Compound	Symmetry	System	Functional	Remark	Result
In3 N2 P1	Cmc2₁	-	GGA-PBEsol	doubtful: the gap is so narrow that the bands may be crossed or inverted	theoretical smallest direct gap 0.075 eV
Ca1 Cl6 Sb1 Tl1	P312	using the CsCaSbCl₆ cell parameters	r²SCAN	-	theoretical smallest direct gap 3.679 eV
Li4Sr4As3P	Pm	at 3 GPa	GGA-PBEsol	-	theoretical smallest direct gap 0.881 eV
Cu3 Li1 Te4 Zr1	P4̄3m	shear strain of +1.2% between the [001] and [110] directions	HSE03	-	theoretical smallest direct gap 2.462 eV; median energy of the optical transitions 4.846 eV
α-disodium carbonate	-	(0001) in-plane biaxial strain of -1%	HSE	-	theoretical smallest direct gap 4.967 eV; energy relative to the unstrained cell 1.043 meV/atom; mean in-plane stress, positive in tension -1.363 GPa
Cl6 Cu1 Li1 Pb2	R3	-	GGA-PBEsol	-	theoretical smallest direct gap 2.362 eV
C4 Cl4 S3	P1̄	at p = 1 GPa	HSE06+D3	-	theoretical smallest direct gap 3.231 eV; hole mass (harmonic mean over directions) 3.609 m_e
Bi4 Ga7 P2 Sb1	R3m	-	HSE12s	doubtful	theoretical smallest direct gap 0.201 eV
Ag2 O6 P1 V1	C2/m	(100) in-plane biaxial strain of -1%	HSE	-	theoretical smallest direct gap 3.457 eV; energy relative to the unstrained cell 1.889 meV/atom; mean in-plane stress, positive in tension -1.936 GPa
B2 N5 Sc3	I4̄m2	-	MGGAC	-	theoretical smallest direct gap 1.231 eV
Hf1 S4 Se6 Sn4	P3m1	(0001) in-plane biaxial strain of -1%	evGW@r2SCAN	-	theoretical smallest direct gap 1.807 eV; median energy of the optical transitions 5.788 eV
Bi1 Cs1 Te2	R3m	-	GW (G₀W₀@r2SCAN)	-	theoretical smallest direct gap 2.044 eV
C₂₀H₁₃Br₂Sb	P1̄	-	TASK	-	theoretical smallest direct gap 3.520 eV
B2 Cu2 S3 Se1	Pc	-	sX-LDA	-	theoretical smallest direct gap 2.493 eV; median energy of the optical transitions 6.560 eV
Ba2SrPbTe4	P2/m	on the lattice of Ba2SrCaTe4	LDA	-	theoretical smallest direct gap 2.054 eV
Br1 Cs1 O6 Pd1	P312	using the CsPdO₆I cell parameters	DD-r2SCANH	-	theoretical smallest direct gap 3.217 eV